amorphous Ga-Zn oxide (Ga:Zn = 5:1), O atom (bonded to 3 Ga at 1.86 to 1.90 Å) (the highest in coupling of 3 such), defect-free, quenched sample 7 by LAK on r²SCAN geometries (remark: such values missed their lab check; a learned potential made the glass) → electric quadrupole coupling constant C_Q of the O-17 nucleus 5.83 MHz